First-principles data

Y3SeS2 (No. 71) / PBE (remark: doubtful: it includes the strain energy of another functional's geometry) / energy of mixing from YS and YSe in the Fm-3m structure: 7.692 meV/atom